PBEsol ΔSCF on r2SCAN+rVV10 geometries run on (0001)-oriented α-Al₂O₃ with its surface hydroxylated to 15.3 bridging OH per nm², O atom (in Cl3HMoO; bonded to H and Mo; accepting an H bond from O) of the adsorbed product of the step O-MoCl4* + H2O → O-MoCl3(OH)* + HCl (earlier: MoCl5 binds at O-H and loses Cl as HCl), at a coverage of 0.73/nm² (remark: its lab check passed, but had no case like this; the product may have lower forms) finished: O 1s core-electron binding energy (CEBE) from the adsorbate-free substrate's vacuum level on a scale anchored to one measured line = 535.72 eV, O 1s CLS relative to the substrate component = 1.38 eV
PBEsol ΔSCF on r2SCAN+rVV10 geometries run on SiO₂ (amorphous, 4.1 surface OH per nm²), surface O atom (bonded to H and Si, and to Hf of the adsorbate; 0.3 Å below the adsorbate-free surface's top heavy atom) beside the adsorbed product of the step O-H* + O-Hf(OMe)3* → (O)2Hf(OMe)2* + MeOH (earlier: Hf(OMe)4 monomer binds at O-H and loses OMe as MeOH), at a coverage of 0.69/nm² (remark: its lab check passed, but had no case like this; one small patch, and a learned potential made the glass; the surface is metastable, as it has a lower form; the product may have lower forms) finished: O 1s core-electron binding energy (CEBE) from the adsorbate-free substrate's vacuum level on a scale anchored to one measured line = 539.84 eV, O 1s CLS relative to the substrate component = 1.68 eV
PBEsol ΔSCF on r2SCAN+rVV10 geometries run on adsorbate-free Ir (111) facet, O atom (bonded to 3 Ir of the surface) of reacted RuO4 (split into O3Ru (on Ir) and O (on Ir)), at a coverage of 0.98/nm² (remark: its lab check passed, but had no case like this; other products may be lower) finished: O 1s binding energy (referenced to the Fermi level, calibrated to one measured line) = 530.53 eV
PBEsol ΔSCF on r2SCAN+rVV10 geometries run on hydroxylated m-HfO₂(1̄11) with terminal and bridging OH coverages of 2.3 and 2.3 nm⁻², surface O atom (bonded to H and Hf, and to Ru of the adsorbate; 0.1 Å above the adsorbate-free surface's top heavy atom) beside the adsorbed product of the step O-H* + Ru(EtCp)(dmpd) → O-Ru(EtCp)* + Hdmpd (dmpd = 2,4-dimethylpentadienyl), at a coverage of 0.76/nm² (remark: its lab check passed, but had no case like this; the product may have lower forms) finished: O 1s core-electron binding energy (CEBE) from the adsorbate-free substrate's vacuum level on a scale anchored to one measured line = 536.61 eV, O 1s CLS relative to the substrate component = 1.26 eV
PBEsol ΔSCF on r2SCAN+rVV10 geometries run on Mo(110), with half a layer of O in threefold hollows (2×1), O atom (bonded to C and Si, and to Mo of the surface) of intact adsorbed SiMe3(OMe), coverage 0.89 per nm² (remark: its lab check passed, but had no case like this; at best metastable, as a reacted form is lower) finished: O 1s binding energy (referenced to the Fermi level, calibrated to one measured line) = 532.61 eV
HSE06 ΔSCF on r2SCAN+rVV10 geometries run on bare, unpassivated amorphous InGaZnO₄, surface O atom (bonded to Ga and 2 In; 2.9 Å below the adsorbate-free surface's top heavy atom) beside reacted (3-dimethylaminopropyl)dimethylindium (split into C6H15InN (on O) and CH3 (on In)), at a coverage of 0.86/nm² (remark: its lab check passed, but had no case like this; one small patch, and a learned potential made the glass; other products may be lower) finished: O 1s core-electron binding energy (CEBE) from the adsorbate-free substrate's vacuum level on a scale anchored to one measured line = 535.87 eV, O 1s CLS relative to the substrate component = -0.18 eV
r2SCAN ΔSCF on r2SCAN+rVV10 geometries run on adsorbate-free Cu (111) facet, O atom (bonded to C; one of 2 alike) of intact adsorbed CoCp(CO)2, at a coverage of 1.14/nm² (remark: its lab check passed, but had no case like this) finished: O 1s binding energy (referenced to the Fermi level, calibrated to one measured line) = 531.69 eV
r2SCAN ΔSCF on r2SCAN+rVV10 geometries run on hydroxylated m-ZrO₂(001) slab with 7.5 bridge-bonded OH per nm² of surface, O atom (in ClMoO2; bonded to Mo, and to Zr of the surface) of the adsorbed product of the step O-H* + MoO2Cl2 → O-MoO2Cl* + HCl, at a coverage of 0.93/nm² (remark: its lab check passed, but had no case like this; the product may have lower forms) finished: O 1s core-electron binding energy (CEBE) from the adsorbate-free substrate's vacuum level on a scale anchored to one measured line = 535.86 eV, O 1s CLS relative to the substrate component = 0.84 eV, O 1s CLS in the initial-state approximation, relative to the substrate peak = 0.98 eV, final-state (screening) contribution to the O 1s binding energy shift from the substrate line = -0.14 eV
PBEsol ΔSCF on r2SCAN+rVV10 geometries run on adsorbate-free Rh (111) facet, O atom (in ClMoO2; bonded to Mo, and to Rh of the surface; one of 2 alike) of the adsorbed product of the step MoO2Cl2 → MoO2Cl* + Cl*, at a coverage of 1.01/nm² (remark: its lab check passed, but had no case like this; the product may have lower forms) finished: O 1s binding energy (referenced to the Fermi level, calibrated to one measured line) = 530.12 eV
HSE06 ΔSCF on r2SCAN+rVV10 geometries run on Si(100)-(2×1) slab with one NH₂ at the same end of every dimer in a row and one H at the opposite end, O atom (in C2H4O2; bonded to C, and to Si of the surface) of reacted acetic acid (inserted into a surface Si-Si bond), at a coverage of 0.85/nm² (remark: other products may be lower) finished: O 1s core-electron binding energy (CEBE) from the adsorbate-free substrate's vacuum level on a scale anchored to one measured line = 535.80 eV
r2SCAN ΔSCF run on monoclinic HfO2(010) between TiN(001) electrodes, O atom (bonded to 3 Hf at 2.06 to 2.18 Å; 4.4 Å into the monoclinic HfO2(010) from the electrode's outer plane) in a stack (remark: atoms' shifts narrowly missed their lab check; one small model of the interface; the stack has a lower, rebuilt form; the oxide's binding energies are probably too high) finished: O 1s binding energy relative to the Fermi level, calibrated to one measured line = 531.67 eV
PBEsol ΔSCF on r2SCAN+rVV10 geometries run on amorphous Si₃N₄ surface with 4.3 NH₂ and 4.3 NH groups per nm², O atom (in C6MoO6; bonded to C, and to Si of the surface) of reacted Mo(CO)6 (turned into C6H2MoNO6 (with NH2 from the slab, on Si)), at a coverage of 0.86/nm² (remark: its lab check passed, but had no case like this; one small patch, and a learned potential made the glass; the surface is metastable, as it has a lower form; other products may be lower) finished: O 1s core-electron binding energy (CEBE) from the adsorbate-free substrate's vacuum level on a scale anchored to one measured line = 536.59 eV